{"compound": "W3MoSe8", "space_group": "Pmm2", "method": "PBE+D3(BJ)", "hole effective mass (harmonic mean over directions) [m0]": 0.867}